DFT results

| compound | case | functional | remark | result |
|---|---|---|---|---|
| the gas-phase oxidative addition IrH(CO)3 + NH3 → IrH2(NH2)(CO)3 | - | transition-state theory with Eckart tunneling on ωB97M-V//ωB97X-D3(BJ) | this method missed its lab check on rates; may be far slower at low pressure | log10 of the rate constant in cm³ molecule⁻¹ s⁻¹ (100 °C, high-pressure limit) -30.5; log10 of the rate constant in cm³ molecule⁻¹ s⁻¹ (200 °C, high-pressure limit) -27.0; log10 of the rate constant in cm³ molecule⁻¹ s⁻¹ (300 °C, high-pressure limit) -24.6; log10 of the rate constant in cm³ molecule⁻¹ s⁻¹ (400 °C, high-pressure limit) -22.9 |
| Ge(100) slab with N surface coverage of 9.4 atoms per square nanometre, built from the bare p(2×2) surface with buckled dimers | cell area 1.28 nm² | RPBE//r2SCAN+rVV10 | a rebuilt layer, which a real surface needn't reach; r2SCAN+rVV10 missed its lab check on level shifts | shift of the vacuum level from the unmodified surface (against the potential deep in the slab) -0.22 eV |